Computed values

[r²SCAN] AlTi2N (space group P63/mmc, no. 194), V_Al–Cl complex, Cl adjacent to 3 Ti: Cl LVM energy (lowest of 3 modes, fixed host) = 28 meV, second-lowest of the three local vibrational mode energies of Cl (host atoms fixed) = 28 meV, ħω_max of the three Cl modes (fixed host) = 31 meV
[r²SCAN] Mo3Si (space group Pm-3n, no. 223), chlorine at an interstitial site (Cl_i), another low-energy site, Cl with 1 Si and 3 Mo neighbors, 1.39 Å from the nearest ideal Si lattice position: Cl LVM energy (lowest of 3 modes, fixed host) = 33 meV, second-lowest of the three local vibrational mode energies of Cl (host atoms fixed) = 51 meV, ħω_max of the three Cl modes (fixed host) = 61 meV
[r²SCAN] Ti5Si3 (space group P63/mcm, no. 193), diffusion of interstitial chlorine, highest-energy transition state of 3D migration, Cl with 6 Ti and 2 Si neighbors, host Si off-site: Cl LVM energy (lowest of 3 modes, fixed host) = 28 meV, second-lowest of the three local vibrational mode energies of Cl (host atoms fixed) = 34 meV, ħω_max of the three Cl modes (fixed host) = 42 meV